Within rev-vdW-DF2, the transition state for diffusion of B into the W(110) surface (1.8 B atoms/nm², between its most stable site up to 2.15 Å deep and that 2.15 to 4.3 Å deep) is found to have a lower frequency of the two B modes orthogonal to the reaction coordinate in a rigid host of 772 cm-1 and a ν⊥(B) (higher of two modes perpendicular to the path, fixed host) of 801 cm-1.